According to scalar-relativistic MP2, an isolated neutral He–Zr atom pair (unrestricted formalism, lowest electronic state obtained) (remark: unlike r2SCAN's) has a number of excess majority-spin electrons at a distance of 0.2 Å of 4, a number of excess majority-spin electrons at a distance of 0.6 Å of 2, a number of excess majority-spin electrons at a distance of 1.1 Å of 2, a number of excess majority-spin electrons at a distance of 1.2 Å of 2, a number of excess majority-spin electrons at a distance of 1.3 Å of 2 and a number of excess majority-spin electrons at a distance of 1.4 Å of 2.
According to scalar-relativistic r2SCAN, an isolated neutral Rb–Os atom pair (unrestricted formalism, lowest electronic state obtained) has a number of excess majority-spin electrons at a distance of 2.4 Å of 3 and a number of excess majority-spin electrons at a distance of 2.6 Å of 3.
According to scalar-relativistic r2SCAN, an isolated neutral Ga–Mo atom pair (unrestricted formalism, lowest electronic state obtained) (remark: spin-contaminated, so the true ground state's may differ) has a number of excess majority-spin electrons at a distance of 2.2 Å of 5 and a number of excess majority-spin electrons at a distance of 2.4 Å of 5.
At the scalar-relativistic CCSD(T) level, an isolated neutral B–I atom pair (unrestricted formalism, lowest electronic state obtained) (remark: unlike r2SCAN's) shows a number of excess majority-spin electrons at a distance of 0.5 Å of 0.00 and a number of excess majority-spin electrons at a distance of 1 Å of 0.00.
At the scalar-relativistic MP2 level, an isolated neutral Ru–La atom pair (unrestricted formalism, lowest electronic state obtained) (remark: unlike r2SCAN's) shows a number of excess majority-spin electrons at a distance of 0.7 Å of 3.
According to scalar-relativistic PBE0, an isolated neutral Si–Ag atom pair (unrestricted formalism, lowest electronic state obtained) (remark: unlike r2SCAN's) has a number of excess majority-spin electrons at a distance of 1.5 Å of 1.
At the scalar-relativistic PBE0 level, an isolated pair of neutral Ru and Sn atoms (lowest electronic state found, spin-unrestricted) (remark: unlike r2SCAN's) shows a number of excess majority-spin electrons at a distance of 0.45 Å of 2 and a number of excess majority-spin electrons at a distance of 0.6 Å of 0.00.
At the scalar-relativistic r2SCAN level, an isolated neutral Ti–Hf atom pair (unrestricted formalism, lowest electronic state obtained) shows a number of excess majority-spin electrons at a distance of 1.8 Å of 2 and a number of excess majority-spin electrons at a distance of 2 Å of 2.
At the scalar-relativistic r2SCAN level, an isolated neutral Zn–Zr atom pair (unrestricted formalism, lowest electronic state obtained) shows a number of excess majority-spin electrons at a distance of 0.3 Å of 2, a number of excess majority-spin electrons at a distance of 0.35 Å of 2, a number of excess majority-spin electrons at a distance of 0.4 Å of 2, a number of excess majority-spin electrons at a distance of 0.45 Å of 2, a number of excess majority-spin electrons at a distance of 0.5 Å of 2 and a number of excess majority-spin electrons at a distance of 0.6 Å of 4.
At the scalar-relativistic MP2 level, an isolated pair of neutral Zr and Sn atoms (lowest electronic state found, spin-unrestricted) (remark: unlike r2SCAN's) shows a number of excess majority-spin electrons at a distance of 2.2 Å of 0.00 and a number of excess majority-spin electrons at a distance of 2.4 Å of 2.
According to scalar-relativistic MP2, an isolated neutral P–Rh atom pair (unrestricted formalism, lowest electronic state obtained) (remark: unlike r2SCAN's) has a number of excess majority-spin electrons at a distance of 0.7 Å of 0.00, a number of excess majority-spin electrons at a distance of 1.3 Å of 0.00 and a number of excess majority-spin electrons at a distance of 2 Å of 0.00.
According to scalar-relativistic Hartree-Fock, an isolated pair of neutral Zr and Xe atoms (lowest electronic state found, spin-unrestricted) (remark: unlike r2SCAN's) has a number of excess majority-spin electrons at a distance of 0.6 Å of 2, a number of excess majority-spin electrons at a distance of 1.2 Å of 4, a number of excess majority-spin electrons at a distance of 1.3 Å of 6, a number of excess majority-spin electrons at a distance of 1.4 Å of 6, a number of excess majority-spin electrons at a distance of 1.5 Å of 4 and a number of excess majority-spin electrons at a distance of 1.6 Å of 4.
According to scalar-relativistic PBE0, an isolated neutral Ne–La atom pair (unrestricted formalism, lowest electronic state obtained) (remark: unlike r2SCAN's) has a number of excess majority-spin electrons at a distance of 2.8 Å of 1 and a number of excess majority-spin electrons at a distance of 3 Å of 1.
According to scalar-relativistic r2SCAN, an isolated neutral B–In atom pair (unrestricted formalism, lowest electronic state obtained) has a number of excess majority-spin electrons at a distance of 1.5 Å of 2, a number of excess majority-spin electrons at a distance of 1.6 Å of 2, a number of excess majority-spin electrons at a distance of 1.8 Å of 2 and a number of excess majority-spin electrons at a distance of 2 Å of 2.
According to scalar-relativistic CCSD(T), an isolated neutral V–Te atom pair (unrestricted formalism, lowest electronic state obtained) (remark: unlike r2SCAN's) has a number of excess majority-spin electrons at a distance of 1.4 Å of 3.
At the scalar-relativistic CCSD(T) level, an isolated neutral Cs–Hf atom pair (unrestricted formalism, lowest electronic state obtained) (remark: unlike r2SCAN's) shows a number of excess majority-spin electrons at a distance of 1.3 Å of 1 and a number of excess majority-spin electrons at a distance of 1.4 Å of 3.
At the scalar-relativistic LDA level, an isolated neutral Ca–Sc atom pair (unrestricted formalism, lowest electronic state obtained) (remark: unlike r2SCAN's) shows a number of excess majority-spin electrons at a distance of 0.3 Å of 1, a number of excess majority-spin electrons at a distance of 2.6 Å of 3 and a number of excess majority-spin electrons at a distance of 2.8 Å of 3.
At the scalar-relativistic r2SCAN level, an isolated neutral Li–As atom pair (unrestricted formalism, lowest electronic state obtained) shows a number of excess majority-spin electrons at a distance of 0.8 Å of 0.00, a number of excess majority-spin electrons at a distance of 0.9 Å of 0.00, a number of excess majority-spin electrons at a distance of 1 Å of 0.00, a number of excess majority-spin electrons at a distance of 1.1 Å of 0.00, a number of excess majority-spin electrons at a distance of 1.2 Å of 0.00 and a number of excess majority-spin electrons at a distance of 1.3 Å of 0.00.
At the scalar-relativistic r2SCAN level, an isolated neutral Al–Zn atom pair (unrestricted formalism, lowest electronic state obtained) shows a number of excess majority-spin electrons at a distance of 0.2 Å of 1, a number of excess majority-spin electrons at a distance of 0.25 Å of 1, a number of excess majority-spin electrons at a distance of 0.3 Å of 1, a number of excess majority-spin electrons at a distance of 0.35 Å of 1, a number of excess majority-spin electrons at a distance of 0.4 Å of 1 and a number of excess majority-spin electrons at a distance of 0.45 Å of 1.
At the scalar-relativistic PBE0 level, an isolated neutral Te–Hg atom pair (unrestricted formalism, lowest electronic state obtained) (remark: unlike r2SCAN's) shows a number of excess majority-spin electrons at a distance of 0.7 Å of 2.
According to scalar-relativistic LDA, an isolated neutral Ti–Rb atom pair (unrestricted formalism, lowest electronic state obtained) (remark: unlike r2SCAN's) has a number of excess majority-spin electrons at a distance of 0.8 Å of 1.
According to scalar-relativistic r2SCAN, an isolated neutral S–In atom pair (unrestricted formalism, lowest electronic state obtained) has a number of excess majority-spin electrons at a distance of 0.7 Å of 1, a number of excess majority-spin electrons at a distance of 0.8 Å of 1, a number of excess majority-spin electrons at a distance of 0.9 Å of 1, a number of excess majority-spin electrons at a distance of 1 Å of 1, a number of excess majority-spin electrons at a distance of 1.1 Å of 1 and a number of excess majority-spin electrons at a distance of 1.2 Å of 1.
According to scalar-relativistic MP2, an isolated neutral P–V atom pair (unrestricted formalism, lowest electronic state obtained) (remark: less sure, as one determinant describes the pair poorly; unlike r2SCAN's) has a number of excess majority-spin electrons at a distance of 1.1 Å of 2.
At the scalar-relativistic LDA level, an isolated pair of neutral Mo and Os atoms (lowest electronic state found, spin-unrestricted) (remark: unlike r2SCAN's) shows a number of excess majority-spin electrons at a distance of 0.6 Å of 2 and a number of excess majority-spin electrons at a distance of 1.2 Å of 2.